Calculated properties

compound, symmetry, system, functional, remark, result
GeSi5, P3m1, at 1 GPa, GFN1-xTB (tight binding), -, lowest optical phonon at the zone centre (negative if imaginary) 50.88 cm⁻¹
Y2SiWO8, I-4, -, GLLB-SC, -, calculated smallest direct gap 5.122 eV
ordered Ba0.5Sr0.5Pd2P2, C2/m, -, PET-OMAD-S (machine-learned potential), -, formation energy -0.85 eV per atom
Au3Bi, Fm-3m, -, PBEsol+SOC, -, volume 19.9 Å³ per atom
FeSi-type RuSi, P213, -, PET-OMAD-S (machine-learned potential), without LO-TO splitting, highest zone-center phonon 434 cm⁻¹
WVS2Se2, P3m1, -, PBE+D3(BJ), -, density of states within about 0.2 eV of the Fermi level 0.294 states/eV per atom; spin polarisation near the Fermi level -36.76 %; largest spin moment on one atom 0.733 μB
In2Ga3AlN6, Cm, +1.5% isotropic strain within the (100) plane, DFT (PBEsol), -, volume 12.8 Å³ per atom
ordered MoS1.5Se0.5, Pmm2, +1.2% isotropic strain within the (010) plane, PBE+D3(BJ), -, volume 18.2 Å³ per atom
ordered Sn2.5Ge0.5C2, R3m, -, DFT-LDA, -, formation energy 0.79 eV per atom
PtNiSi2, P4mm, +1% uniaxial strain along [100], rev-vdW-DF2, -, calculated band gap 0.00 eV
Fe4CoNi3, I4/mmm, -, PET-OMat-S (machine-learned potential), -, formation energy -0.03 eV per atom
InB3N4, Imm2, -, PBE+D3(BJ), -, volume 11.4 Å³ per atom